DFT results

MgZnO2 (P3m1), +3% uniaxial strain along [11-20]; PET-OMAD-S (machine-learned potential); strain energy Es 3.633 meV/atom; σ_uniaxial (tensile > 0) 3.273 GPa
Lu2Cu2SrPbS6 (Amm2), uniaxially strained by -0.75% along [100]; r2SCAN meta-GGA; strain energy Es 0.404 meV/atom; σ_uniaxial (tensile > 0) -0.830 GPa
CoNi2 (C2/m), uniaxially strained by -1% along [010]; PET-OMat-S (machine-learned potential); strain energy Es 0.511 meV/atom; σ_uniaxial (tensile > 0) -1.536 GPa
ordered Cd0.5Zn0.5O (P3m1), uniaxially strained by +0.5% along [1-100]; r2SCAN meta-GGA; strain energy Es 0.076 meV/atom; σ_uniaxial (tensile > 0) 0.361 GPa
ordered In0.875Ga0.125P0.25As0.75 (Pmm2), (001) biaxial strain, ε∥ = +2%, ε⊥ = 0; GGA-PBEsol; strain energy Es 8.162 meV/atom; average in-plane stress (tensile positive) 2.363 GPa
Mg5HgS4Se2 (P3m1), -1.5% (11-20) biaxial strain; MACE-MPA-0 (machine-learned potential); strain energy Es 2.328 meV/atom; average in-plane stress (tensile positive) -0.976 GPa
Cu2HgSnS3Te (Cm), +1.8% shear strain between [001] and [010]; GGA-PBEsol; strain energy Es 0.564 meV/atom; shearing stress 0.441 GPa
Rh5Pt4 (I4/mmm), uniaxially strained by -0.75% along [110]; SevenNet-l3i5 (machine-learned potential); strain energy Es 0.342 meV/atom; σ_uniaxial (tensile > 0) -0.967 GPa
InAl4N2P3 (R3m), +2% (0001) biaxial strain; optPBE-vdW; strain energy Es 8.280 meV/atom; average in-plane stress (tensile positive) 3.716 GPa
PdPbI6 (R-3m), -0.75% (0001) biaxial strain; GGA-PBEsol; strain energy Es 0.284 meV/atom; average in-plane stress (tensile positive) -0.155 GPa
PtPd2Tl (P4/mmm), (001) biaxial strain, ε∥ = +1.6%, ε⊥ = 0; PET-OMAD-S (machine-learned potential); strain energy Es 8.974 meV/atom; average in-plane stress (tensile positive) 5.253 GPa
GaBPAs (R3m), +1.2% (0001) biaxial strain; optB88-vdW; strain energy Es 3.260 meV/atom; average in-plane stress (tensile positive) 2.380 GPa
Ga2Al3BAs6 (Cm), +2.4% biaxial strain in the (010) plane, other dimensions held; PET-OMAD-S (machine-learned potential); strain energy Es 13.03 meV/atom; average in-plane stress (tensile positive) 3.904 GPa
Ca3GeO (Imma), uniaxially strained by -1% along [100]; r2SCAN meta-GGA; strain energy Es 0.839 meV/atom; σ_uniaxial (tensile > 0) -1.298 GPa
HfNiGa (P-62m), uniaxially strained by +3% along [0001], zero transverse strain; MACE-MPA-0 (machine-learned potential); strain energy Es 7.105 meV/atom; σ_uniaxial (tensile > 0) 4.603 GPa
SrZrO3 (Pnma), uniaxially strained by +1.2% along [100]; GGA-PBEsol; strain energy Es 1.275 meV/atom; σ_uniaxial (tensile > 0) 2.499 GPa